Computed values

Task: estimate the r²SCAN result for an O atom (bonded to 3 Ga and 1 Zn; 2.73 Å from the defect) at interstitial H (charge -1; as H on metal; nearest metals Zn at 1.6 Å, Zn at 1.9 Å, In at 2.5 Å, Zn at 2.7 Å and In at 2.8 Å) in amorphous phase of InGaZnO₄ (3 K/ps quench) (remark: such values missed their lab check; a learned potential made the glass; usually not the lowest form at this charge; includes a lasting rearrangement of the glass).
Answer: quadrupole coupling C_Q of ¹⁷O -2.76 MHz and field-gradient asymmetry η 0.32